Computed values

When an O atom (bonded to 1 In and 2 Ga; 3.07 Å from the defect) at an O vacancy holding two H (charge 0; as two H on metals; the missing O was bonded to 2 Ga and 1 Zn; nearest metals Ga at 1.7 Å, Ga at 1.9 Å, Zn at 2.0 Å, Zn at 3.8 Å and In at 3.9 Å) in glassy InGaZnO4 is calculated with r2SCAN meta-GGA (remark: such values missed their lab check; a learned potential made the glass), the quadrupole coupling C_Q of ¹⁷O is 5.72 MHz and the field-gradient asymmetry η is 0.50.
We ran transition-state theory on rev-vdW-DF2//r2SCAN+rVV10 on the reaction O-H* + RuCpEt(CO)2 → O-RuEt(CO)2* + CpH (RuCpEt(CO)2 = dicarbonyl(cyclopentadienyl)(ethyl)ruthenium) at a full inhibitor layer of (dimethylamino)trimethylsilane (bound by SiMe3(NMe2) + H* → SiC3H9* + C2H7N; 2.8 per nm²) on amorphous SiO2 with 4.1 OH per nm² (1.45 nm² cell, gas at 10 Pa) (remark: not checked against measurements; a higher saddle may lie on the way; an unconfirmed saddle; one patch of a glass that a learned potential made; the slab has a lower form; with estimated vibrations) and found that its Arrhenius activation energy of the reaction from the adsorbed state (250 °C) is 3.27 eV, its log10 of the rate constant of the reaction from the adsorbed state in s⁻¹ (250 °C) is -19.5, its log10 of the reverse rate constant in s⁻¹ (250 °C) is 8.2 and its log10 of the reaction probability per collision (250 °C) is -33.8.
When a free pair of neutral fluorine and rhodium atoms (lowest electronic state found, relative to the separate atoms) is calculated with scalar-relativistic r2SCAN (remark: not checked against measurements), the interaction energy (0.5 Å apart) is 804.1 eV, the interaction energy (0.6 Å apart) is 431.6 eV, the interaction energy (0.7 Å apart) is 239.7 eV, the interaction energy (0.8 Å apart) is 139.4 eV, the interaction energy (0.9 Å apart) is 83.35 eV and the interaction energy (1 Å apart) is 49.70 eV.
We ran HSE06 on r2SCAN+rVV10 geometries on HfO2:Ba (Pca2₁, 3.12% cation-site substitution, 1.56% of O sites vacant for charge balance) ((111) film at +2% biaxial strain, one quasi-random Hf31BaO63 cell, uniform polarization reversal with the polar and spacer layers swapping roles) (remark: not checked against measurements; may be too low, as this method's own top may lie elsewhere) and found that its switching barrier is 35.5 meV per formula unit.
When the reaction N-SiH2I* + NH2 → N-SiHI* + NH3 (hydrogen abstraction by a radical; following N-H* + SiH2I2 → N-SiH2I* + HI; the grafted Si is bonded to one NH of the surface) on NH2/NH-terminated β-Si3N4(0001) (6.0 and 6.0 nm⁻², respectively) (1.50 nm² cell) is calculated with r2SCAN+rVV10 (remark: not checked against measurements), the reaction energy (from the separated reactants to the separated products) is -0.92 eV, the reaction energy (from the separated reactants to the adsorbed products, before desorption) is -1.24 eV and the desorption energy of the gaseous product is 0.32 eV.
We ran RPBE ΔSCF on r2SCAN+rVV10 geometries on a C atom (in C4H4S; bonded to H and 2 C, and to Co of the surface; C-C 1.41 to 1.45 Å, C-surface Co 2.06 Å) of reacted thiophene (rearranged) on adsorbate-free Co(0001) (coverage 1.19 per nm²) (remark: its lab check passed, but had no case like this; other products may be lower) and found that its core-level C 1s binding energy (from the Fermi level, calibrated to one measured line) is 284.10 eV.
When the reaction N-H* + HfCl4 → N-HfCl3* + HCl on amorphous Si2N2O (1.7 NH2/nm², 3.4 OH/nm², 3.4 NH/nm²) (1.18 nm² cell) is calculated with rev-vdW-DF2//r2SCAN+rVV10 (remark: not checked against measurements; its edge-sharing tetrahedra may be unusually reactive; one patch of a glass that a learned potential made; the slab has a lower form), the reaction energy (from the separated reactants to the adsorbed products) is -0.41 eV, the reaction energy (from the separated reactants to the separated products) is -0.01 eV and the desorption energy of the gaseous product is 0.40 eV.
We ran optB88-vdW//rev-vdW-DF2 on the reaction ring-C6* → chain-C6* on Ni/Si-terminated NiSi(111) (chain-C6: a chain of bare carbon atoms, ring-C6: a ring of bare carbon atoms) (remark: not checked against measurements; the surface itself rearranges) and found that its reaction energy (each species adsorbed separately) is 0.70 eV.
We ran transition-state theory on optB88-vdW//r2SCAN+rVV10 on MoO2Cl2 adsorbed on a full inhibitor layer of butylphosphonic acid (bound by BuPO3H2 → PC4H10O3* + ½ H2; 5.7 per nm²) on bare Ru(0001) (1.57 nm² cell, gas at 10 Pa) (remark: not checked against measurements; the adsorbed precursor is ionized, so this holds only at about one per cell; the reference layer relaxed to a lower form; with estimated vibrations) and found that its log10 of the equilibrium fractional coverage by the intact molecule, ignoring reactions (400 °C) is -5.7.
We ran r2SCAN+rVV10 on a short-circuited W(111)/Hf0.5Zr0.5O2(001)/W(111) capacitor with a polar Pca2_1 film (8 cation planes thick, ordered alloy, bcc W strained to fit the film, abrupt single-domain model, polarization counted from cubic fluorite) (remark: not checked against measurements) and found that its lower principal strain of the electrode to fit the film (positive if tensile) is -6.7 % and its higher principal strain of the electrode to fit the film (positive if tensile) is -1.3 %.
We ran DFT (PBEsol) on Te-substituted rutile TiO2 (1 Te_Ti per 16-f.u. cell) (stress-free, space group Cm, the ideal rutile cell's axes a ≤ b) (remark: not checked against measurements) and found that its lattice constant a is 4.614 Å, its lattice constant b is 4.614 Å, its lattice constant c is 2.970 Å, its volume per formula unit is 31.61 Å³ and its largest deviation of a cell angle from 90° is 0.1 degrees.
When the gas-phase reaction BMe2(nBu) → BHMe2 + C4H8 (C4H8: 1-butene) is calculated with ωB97M-V//PBE0-D3(BJ) (remark: not checked against measurements), the reaction enthalpy at 298 K is 129.3 kJ/mol, the Gibbs energy of reaction at 298 K and 1 bar is 81 kJ/mol, the Gibbs energy of reaction at 500 K and 1 bar is 46 kJ/mol and the Gibbs energy of reaction at 700 K and 1 bar is 11 kJ/mol.
When the gas-phase dissociative ionization e⁻ + AlF3(thf) → AlF3 + THF⁺ + 2 e⁻ (thf: tetrahydrofuran) is calculated with r2SCAN-D4//ωB97X-D3(BJ) (remark: not checked against measurements), the thermochemical threshold energy at 0 K is 10.61 eV.
When EtI adsorbed on bare TiN(100) (coverage 0.86 per nm², intact) is calculated with rev-vdW-DF2 (remark: the same calculation in r2SCAN+rVV10 missed its lab check), the adsorption energy (negative if bound) is -0.61 eV.
We ran r2SCAN meta-GGA on Fe on Ir's site at the coherent twin boundary on (111) in Ir in Fm-3m (remark: this method missed its lab check) and found that its change in the fault energy per 1% of sites (estimated for a dilute random solution) is -7.8 mJ/m².
When Cl on C's site next to interstitial H in 4H-SiC in P63mc (4H polytype, charge +1, spin 1/2, on the quasi-cubic site of C, about C1 symmetry, nucleus: C with 4 Si at 1.83 to 1.90 Å, 1.83 Å from the atom with the most spin) is calculated with r2SCAN on HSE06 geometries (remark: in a test radical the isotropic part was over 25% off the all-electron value), the isotropic ¹³C hyperfine coupling a is 36.0 MHz and the axial ¹³C hyperfine coupling b (A∥ = a + 2b) is 1.83 MHz.
We ran r2SCAN meta-GGA on interstitial F in zinc-blende GaAs in F-43m (in the lowest form on its migration path) (remark: this method missed its lab check) and found that its relaxation volume (charge -1, Fermi level at the valence band top) is 5.3 Å³ and its relaxation volume (charge -1, Fermi level at the conduction band bottom) is -12.5 Å³.
We ran RPBE on cluster of 3 Cu atoms on Mo(110) (lowest form found, unreacted with the surface) (remark: the same calculation in r2SCAN+rVV10 missed its lab check) and found that its binding energy per atom against isolated adatoms (positive if bound) is 0.12 eV, its energy to detach one atom as an isolated adatom is 0.21 eV, its energy per atom relative to the bulk metal is -0.03 eV and its binding energy per atom against free atoms (positive if bound) is 3.07 eV.
We ran r2SCAN+rVV10 on 3-hexyne adsorbed on amorphous Al2O3 with 7.2 OH per nm² (coverage 0.45 per nm², intact) (remark: not checked against measurements; one small patch, and a learned potential made the glass; the surface is metastable, as it has a lower form; a bond of the surface opens) and found that its adsorption energy (negative if bound) is -0.87 eV.
We ran r2SCAN+rVV10 on single Bi atom on freestanding pristine monolayer PtS2 in the 1T phase (at the transition state for passing through) and found that its deformation energy of the sheet is 6.91 eV.
We ran r2SCAN+rVV10 on SiMe3F adsorbed on bare anatase TiO2(101) (coverage 0.86 per nm², intact) (remark: not checked against measurements; at best metastable, as a reacted form is lower in r2SCAN+rVV10) and found that its adsorption energy (negative if bound) is -0.92 eV.
When atomic Cl adsorbed on GaN(0001), with three Cl for every four top Ga atoms (coverage 0.95 per nm²) is calculated with RPBE-D3//r2SCAN+rVV10 (remark: not checked against measurements; the slab has an unscreened polarization field; at best metastable, as a reacted form is lower in r2SCAN+rVV10), the adsorption energy (negative if bound) is -0.86 eV and the adsorption energy (against half a free Cl2 molecule) is 0.44 eV.
We ran HSE06 on r2SCAN+rVV10 geometries on Zn/Ta co-substituted AlN in the layered hexagonal phase, kept flat, with cation-site fractions of 8.33% and 4.17%, respectively (stress-free, one quasi-random Al42Zn4Ta2N48 cell) (remark: this method missed its lab check) and found that its calculated band gap (counting any defect levels) is 2.9 eV.
When gaseous Fe(chd)(CO)2⁺ (doublet, cation of: dicarbonyl(1,3-cyclohexadiene)iron) is calculated with ωB97M-V//ωB97X-D3(BJ), the electronic energy of the quartet relative to the doublet is 0.26 eV.